We ran rVV10 on C22H8S6 (P-1) (at a pressure of 1 GPa) and found that its orientationally averaged effective hole mass (harmonic average) is 2.449 m₀.
We ran GGA-PBEsol on Ga2Al2NP3 (Cm) (ε_biax = +2% in the (100) plane) and found that its orientationally averaged effective hole mass (harmonic average) is 0.255 m₀, its strain energy per atom is 9.564 meV atom⁻¹ and its mean biaxial stress (tension positive) is 4.268 GPa.